Computed values

1. Mg3BeH4F4 in C2: r2SCAN+D3(BJ)-ATM electron effective mass 0.95 m_0
2. GaPSe₄ in #112: optB88-vdW minimum optical phonon frequency ω_min at the Γ point (imaginary modes negative) 41.81 cm⁻¹
3. lanthanum niobium sulfide (LaNbS₄) in #88: r2SCAN+D3(BJ) one-third of the trace of the high-frequency dielectric tensor 7.608, direction-averaged n(0) 2.758
4. BCT-ZnO, ε_[001] = +2.4%, uniaxial: GW (G0W0@PBEsol) calculated VBM–CBM gap 2.24 eV; vs measured: unstrained ZnO (P63mc): band gap = 3.37 eV (300 K)
5. Al₂SeSCl₂ in #2: HSE06+D3 calculated VBM–CBM gap 4.75 eV
6. Ag-Pd-Sn compound Ag₂PdSn in #123: PBEsol (remark: doubtful: the cell and its end members may not have kept one structure) enthalpy of mixing ΔH_mix from the Pm3̄m end members Pd₃Sn and Ag₃Sn -0.828 meV atom⁻¹
7. Al₃As₂Sb in #119, biaxial ε_∥ = +0.75%, (110) plane: r2SCAN (remark: without LO-TO splitting) highest optical phonon frequency at Γ 373 cm⁻¹
8. barium silver antimonide (BaAgSb) in #187: LDA average DOS within approximately ±0.2 eV of the Fermi level 0.262 states/eV per atom, Fermi velocity averaged over the Fermi surface 2.208 10⁵ m/s